With DFT-r2SCAN, we obtain for vacancy-ordered double perovskite potassium hexachlorotitanate a formation energy of -2.07 eV per atom. Measurements on it find a formation enthalpy of -1747 kJ/mol.
Calculations on AgO (space group P42/mmc) with MACE-MPA-0 (machine-learned potential) yield a formation energy of -0.23 eV per atom. Experimentally, Ag2O2 (P21/c) has a formation enthalpy of -24.3 kJ/mol (single crystal, 298 K).
With PET-OMat-S (machine-learned potential), we obtain for Si₂TiZr (space group Pmc2₁) a formation energy of -0.83 eV per atom.
Calculations on Ag2TiWO6 (space group R3) with DFT-PBEsol yield a formation energy of -1.79 eV per atom.
Calculations on YAlSi (space group Cmcm) with PET-MAD-S 1.6 (machine-learned potential) yield a formation energy of -0.68 eV per atom.
Calculations on Ag4TiS4 (space group I-42m) with DFT-PBE (remark: doubtful: it includes the strain energy of another functional's geometry) yield a formation energy of -0.48 eV per atom.
Calculations on Al₄B₂NP₅ (space group P1) with PET-MAD-S 1.6 (machine-learned potential) yield a formation energy of -0.56 eV per atom.
Calculations on GeN₈Si₄Zr (space group Pm) with PW91 (remark: doubtful: it includes the strain energy of another functional's geometry) yield a formation energy of -0.85 eV per atom.
With PET-MAD-S 1.6 (machine-learned potential), we obtain for AlAs₃In₅P₂Sb (space group Cm) a formation energy of -0.36 eV per atom.
With DFT-PBEsol, we obtain for NbP₂Ta (space group Pmm2) a formation energy of -1.07 eV per atom.
Calculations on CN₂Ta₂W (space group Amm2) with DFT-PBEsol (remark: doubtful: it includes the strain energy of another functional's geometry) yield a formation energy of -0.84 eV per atom.
Calculations on O₆SnSr₂Zr (space group I4/m) with DFT-PBE (remark: doubtful: it includes the strain energy of another functional's geometry) yield a formation energy of -2.79 eV per atom.